First-principles data

formula  system  theory  newly formed C-N bond length in the product [Å]
bare TiN(100) surface  reaction Mo(CO)6 → MoC6O6* (in which its C bonds to the surface's N), simulation cell cross-section 1.16 nm²  r2SCAN+rVV10  1.39